Within SevenNet-l3i5+D3(BJ) (machine-learned potential), a 2D form of InGeS3 in P-31m (1 layer) is found to have a cleavage energy Ecl of 0.32 J m⁻².

A 2D form of LaTlI in P-3m1 (1 layer) was studied in SevenNet-0+D3(BJ) (machine-learned potential), where its formation energy from the elements equals -1.02 eV per atom.

Within HSE, a (0001) film of Mn3Fe (about 12 Å thick ({0001} on the underlying hexagonal axes), with Sn for the outermost Fe) is found to have a calculated Eg of 0.00 eV.

V_Al^{×} (site 4 of 5) in Ba2Al7Ge in P-4m2 (40-atom cell) was studied in GGA-PBEsol, where its density of electronic states g(E) within roughly 0.4 eV on either side of the Fermi level equals 0.321 states/eV per atom.

The (1 0 0) surface of ordered Cd0.2Hg0.8Te in Imm2 (4.6 Å film) was studied in r²SCAN, where its avg. NN distance rNN equals 2.761 Å, its film thickness (nucleus to nucleus) equals 2.837 Å and its minimum nearest-neighbour distance equals 2.760 Å.

Within HSE, the (001) surface of SrCu2In5 in C2/m (4.0 Å film) is found to have a density of electronic states g(E) within roughly 0.2 eV on either side of the Fermi level of 0.777 states/eV per atom.

Within r2SCAN+SOC, the (1 1 0) surface of MgSc3Au2 in P4/mmm (9.7 Å film) is found to have a surface formation energy of 1.17 J m⁻².

Within HSE06+D3, a 2D form of BiSbS3 in C2/m (1 layer) is found to have an avg. NN distance rNN of 2.506 Å, a z_max − z_min of the atomic positions of 6.582 Å, an a-axis length of 3.827 Å and a cell length b of 14.46 Å.

Zn3S2Te in Imm2 was studied in HSE, where its a-axis length equals 4.011 Å, its cell length b equals 12.03 Å and its length of lattice vector c equals 5.643 Å.

ordered IrBiTe0.25S0.75 in R3 was studied in HSE, where its formation energy from the elements equals -0.37 eV per atom.

Within optB86b-vdW, the (1 0 1) surface of Ba4CuZn in P4/mmm (11.5 Å film) is found to have an E_vac − EF of 2.63 eV.

Within GGA-PBEsol, B_i^{×} in WMo2C3 in P-62m (36-atom cell) is found to have a density of electronic states g(E) within roughly 0.4 eV on either side of the Fermi level of 0.164 states/eV per atom.

Within PET-OMat-S (machine-learned potential), the (0 0 1) surface of Hf2Zr2Nb3N7 in C2/m (14.0 Å film) is found to have a surface formation energy of 1.64 J m⁻².

Within HISS, the (0 1 0) surface of Cu2CdSiS3Se in Cm (15.5 Å film) is found to have a CBM depth below vacuum of 3.90 eV.

Within MACE-MPA-0 (machine-learned potential), PdPt3Ge2 in Pmc21 (remark: doubtful: it relaxed to a cell whose proportions differ from the given one's by over 8%) is found to have a formation energy from the elements of -0.42 eV per atom.

Within GGA-PBEsol, V_S^{×} in Sr3SSe2 in Immm (30-atom cell) is found to have a calculated maximum gap around the Fermi energy of 1.661 eV and a calculated energy separation between the highest filled and lowest empty states of 0.000 eV.

The (11-20) surface of InAlAsSb in R3m (6.5 Å film) was studied in HISS, where its calculated Eg equals 0.94 eV.

Mo_Ti in ilmenite NiTiO3 (1 in 8) was studied in r²SCAN (remark: not the ground state; doubtful), where its a-axis length equals 5.030 Å, its length of lattice vector c equals 13.78 Å, its average distance from the dopant site to its 6 nearest neighbors equals 2.015 Å and its volume change per atom equals 0.611 %.

A (010) thin film of Ti3Ir2NiIn2Al (about 13 Å thick (on the ordered crystal's own axes), with Ga for the outermost In) was studied in GGA-PBEsol, where its E_vac − EF equals 4.34 eV.

Within r²SCAN, ordered Ba0.75Ca0.25Se in Cmmm (remark: doubtful) is found to have an effective mass of electrons of 0.43 m₀.

Mn3Fe3Ni4 in P4/mmm was studied in GGA-PBEsol (remark: doubtful), where its lowest Γ-point phonon frequency excluding acoustic modes (imaginary reported as negative) equals 75.67 cm^-1.

The (110) surface of PtAu4Ag in Cmc21 (8.4 Å film) was studied in DFT-LDA, where its E_vac − EF equals 5.43 eV.

LaScRu2O6 in R3 was studied in PBEsol+DMFT, where its largest local d moment surviving at long times in the paramagnet equals 0.771 Bohr magnetons, its maximum short-time (τ = 0) d-shell moment equals 1.451 Bohr magnetons and its effective mass enhancement equals 2.352.

The (10-10) surface of Sn3BiTe4 in R-3m (6.6 Å film) was studied in r²SCAN, where its surface formation energy equals 0.24 J m⁻².

Within r²SCAN, Ag2HfS2Se in C2/m is found to have a V/N of 22.7 Å3/atom.

Within HSE, Cl_S (next to 2 Ac, 3 Na and 1 Y) in Na2AcYS4 in P2/m (1 in 16) is found to have a calculated maximum gap around the Fermi energy of 3.281 eV and a calculated energy separation between the highest filled and lowest empty states of 0.000 eV.

LaAu2Zn2 in I4/mmm was studied in HSE, where its calculated Eg equals 0.00 eV.

A 2D form of TiCl2 was studied in GGA-PBEsol, where its CBM depth below vacuum equals 3.20 eV.

YGeS in I4/mmm was studied in PET-OMat-S (machine-learned potential), where its lowest Γ-point phonon frequency excluding acoustic modes (imaginary reported as negative) equals 38.69 cm^-1.

Within HSE, the (11-20) surface of ordered KHgAs0.5Sb0.5 in P3m1 (7.0 Å film) is found to have a CBM depth below vacuum of 3.40 eV.

Cd_In in antiperovskite Co3InN (1 in 7) was studied in HSE (remark: doubtful: the cells may be in different spin or electronic states, so their differences needn't come from the stated change), where its total spin magnetic moment of the cell equals 27.14 Bohr magnetons and its highest spin moment of any atom equals 1.512 Bohr magnetons.

A neutral Ag vacancy in AgRhF4 in C2/c (24-atom cell, from the pure elements) was studied in r²SCAN, where its E_form equals 1.13 eV.